Simulation summary

r2SCAN gives SrAu2O4 (I41/a) a mean coefficient of linear thermal expansion at 100 K of 4.6 ×10⁻⁶ K⁻¹, a mean coefficient of linear thermal expansion at 200 K of 7.3 ×10⁻⁶ K⁻¹, a mean coefficient of linear thermal expansion at 300 K of 8.6 ×10⁻⁶ K⁻¹, a mean coefficient of linear thermal expansion at 400 K of 9.3 ×10⁻⁶ K⁻¹, a mean coefficient of linear thermal expansion at 500 K of 9.6 ×10⁻⁶ K⁻¹ and a mean coefficient of linear thermal expansion at 700 K of 9.9 ×10⁻⁶ K⁻¹.
r2SCAN predicts that TaGa2Al (I-4m2) has a Drude plasma frequency of 2.2 eV, an rms electron speed at EF of 0.41 ×10⁶ m/s, a spin-summed density of states at the Fermi energy of 0.16 per eV per atom, an electron-phonon coupling parameter λep of 0.12, a transport EPC parameter of 0.12 and a phonon energy at which the cumulative transport electron-phonon coupling reaches half its total of 21 meV.
r2SCAN+U gives AgCoIrF6 (P-31c) a mean phonon frequency ⟨ω⟩ for Ag atoms of 87 cm⁻¹, a mean phonon frequency ⟨ω⟩ for Co atoms of 210 cm⁻¹, a mean phonon frequency ⟨ω⟩ for Ir atoms of 172 cm⁻¹ and a mean phonon frequency ⟨ω⟩ for F atoms of 313 cm⁻¹.
r2SCAN + SOC gives free carriers (electrons) in Tb(HCO2)3 (R3m) a Seebeck coefficient at 900 K and a carrier concentration of 1e+18 cm⁻³ of -734 μV K⁻¹, a Seebeck coefficient at 900 K and a carrier concentration of 1e+19 cm⁻³ of -536 μV K⁻¹, a Seebeck coefficient at 900 K and a carrier concentration of 1e+20 cm⁻³ of -339 μV K⁻¹ and a Seebeck coefficient at 900 K and a carrier concentration of 1e+21 cm⁻³ of -158 μV K⁻¹.
r2SCAN predicts that CuNbO3F (P-1) (calculated at 300 K) has a median heat-carrier MFP of 31 nm, a median vg of heat-carrying phonons of 3.0 km/s and a median relaxation time of heat-carrying phonons of 9.1 ps.
r2SCAN predicts that delta-AuSn (P63/mmc) has a temperature coefficient of resistivity at 300 K of 0.34 % per K, a 77 K resistivity of 2.7 μΩ-cm, a 300 K resistivity of a 8 nm line along the most conductive of the three axes of 25 μΩ-cm, a current-weighted carrier mean free path ℓ (300 K) of 9.7 nm, a Drude relaxation time at 300 K of 7.4 fs and a κe (Wiedemann–Franz, 300 K) of 61 W/mK.
r2SCAN gives KInP2S7 (C2) a computed energy gap of 2.5 eV.
r2SCAN+U gives CrF2 (P21/c) a root mean square displacement (RMSD) of Cr along the crystallographic a axis at 298 K of 0.096 Å, an RMS atomic displacement (Cr, b axis, 298 K) of 0.102 Å, an rms thermal displacement of Cr atoms parallel to c at 298 K of 0.089 Å, a root mean square displacement (RMSD) of F along the crystallographic a axis at 298 K of 0.119 Å, an RMS atomic displacement (F, b axis, 298 K) of 0.135 Å and an rms thermal displacement of F atoms parallel to c at 298 K of 0.120 Å.